Y-Pd-Sn compound YPd5Sn (space group P4/mmm) / r²SCAN+D3(BJ) / ΔEf -0.72 eV per atom
Ba-Zn-Ag-Pb compound Ba2ZnAgPb2 (space group C2/m) / r²SCAN (remark: doubtful: it includes the strain energy of another functional's geometry) / ΔEf -0.52 eV per atom
TlK2PO4 (space group I-42m) / r²SCAN / ΔEf -2.11 eV per atom
Sc5Co4Ga (space group P4/mmm) / HSE (remark: doubtful: it includes the strain energy of another functional's geometry) / ΔEf -0.54 eV per atom
Hf4Y2C3N3 (space group P2/m) / rMS-RPBEl (remark: doubtful: it includes the strain energy of another functional's geometry) / ΔEf -1.26 eV per atom
zirconium niobium nitride ZrNbN2 (space group P6_3mc) / GGA-PBEsol / ΔEf -1.47 eV per atom
CuC4NH3I (space group P-1), freestanding sheet, 1L nanosheet / mBEEF (remark: doubtful: it includes the strain energy of another functional's geometry) / ΔEf -0.08 eV per atom
beta-gallium(III) selenide / GGA-PBEsol / ΔEf -0.56 eV per atom; vs experimental value: Ga2Se3 (phase not stated): formation enthalpy -406 kJ/mol (298 K, emf cell)
titanium ruthenium antimonide Ti5Ru6Sb (space group Immm) / HSE (remark: doubtful: it includes the strain energy of another functional's geometry) / ΔEf -0.92 eV per atom
La-Y-Pt-Cu compound La3YPtCu3 (space group Pmm2) / GGA-PBEsol / ΔEf -0.40 eV per atom
Ag-Al compound Ag8Al (space group I4/mmm) / LAK (remark: doubtful: it includes the strain energy of another functional's geometry) / ΔEf 0.08 eV per atom
Zr2TiSe6 (space group P-31m) / PET-OMAD-S (machine-learned potential) (remark: doubtful: it includes the strain energy of another functional's geometry) / ΔEf -1.26 eV per atom
cesium rubidium silver sulfide CsRbAg6S4 (space group C2/m) / LAK (remark: doubtful: it includes the strain energy of another functional's geometry) / ΔEf -0.61 eV per atom
VWGeSi3 (space group P4mm) / MACE-MPA-0 (machine-learned potential) / ΔEf -0.31 eV per atom
ordered Mo0.25W0.75Te2 (space group Pm) / rev-vdW-DF2 (remark: doubtful: it includes the strain energy of another functional's geometry) / ΔEf -0.03 eV per atom
Ag4PtCu3 (space group C2/m) / BEEF-vdW / ΔEf 0.06 eV per atom
FrICl2 (space group R-3m) / GGA-PBEsol / ΔEf -1.23 eV per atom
Re2TiS3Se3 (space group Cm) / rVV10 / ΔEf -0.68 eV per atom
Mg-Hf-Zn compound MgHfZn (space group P4/nmm) / HSE (remark: doubtful: it includes the strain energy of another functional's geometry) / ΔEf -0.10 eV per atom
Mo3Si5C8 (space group R3m) / MACE-MPA-0 (machine-learned potential) / ΔEf 0.03 eV per atom
Sc-Pd-Zn compound ScPd5Zn4 (space group P4/mmm) / SOGGA (remark: doubtful: it includes the strain energy of another functional's geometry) / ΔEf -0.61 eV per atom
GaAl3In2As4Sb2 (space group P1) / r²SCAN+rVV10 / ΔEf -0.39 eV per atom
NaMg2AlS4 (space group I-42m) / HSE / ΔEf -1.43 eV per atom
Si4As3NO2 (space group P1) / SevenNet-0 (machine-learned potential) / ΔEf -0.78 eV per atom